Simulation summary

Formula  Space group  Theory  Result
tetragonal Cu2SrO4  I41/a  r2SCAN meta-GGA  formation energy per atom -1.47 eV atom⁻¹
tetragonal SnCaTe2  P4/mmm  SOGGA11  bulk elastic modulus 47 GPa